TbCu3FeTi3O12 (R-3, rhombohedral); r²SCAN+U; V/N 10.2 Å³/atom
Sc2HfTaOs4 (P4/mmm, tetragonal); DFT (r2SCAN); r2SCAN resistivity of a square wire of width 8 nm at 300 K 19.9 μΩ·cm
CsGaGe28P4 (F-43m, cubic), temperature: 300, bands: hse06, carriers: electrons, doping: 19; phonons at Γ and the response to a field (r²SCAN+rVV10); εs (AMSET input) 13.2; effective POP energy 8 meV
V6Si4O17 (P1, triclinic), temperature: 300; Boltzmann equation in r²SCAN+U; mode-averaged phonon linewidth normalized by frequency at 300 K in r2SCAN with a Hubbard U correction 1.1 %; off-diagonal share of the phonon thermal conductivity at 300 K in an r2SCAN+U BTE calculation 6.58 %
LiNbO3-type zinc metatitanate; r²SCAN+rVV10; V/N 10.2 Å³/atom
NaAlTe2 (I4/mcm, tetragonal); r²SCAN+rVV10; formation energy -0.81 eV atom⁻¹
Au2GaSb (P-6m2, hexagonal); DFT (r2SCAN); formation energy -0.08 eV atom⁻¹
Ti7MnFe16Si8 (R3m, rhombohedral); DFT (r2SCAN); ρ_calc 7.00 g/cm^3; energy relative to competing phases 35 meV per atom; crystal binding energy relative to isolated atoms 5.08 eV atom⁻¹; electronic density of states at the Fermi level N(EF) 0.22 per eV per atom